Computed values

* PtHgSb3 (I4mm): PBE+D3(BJ) density of states within about 0.2 eV of the Fermi energy 0.535 states/eV per atom
* NaBaTiBiO6 (F-43m): revPBE conduction-band effective mass 0.34 m0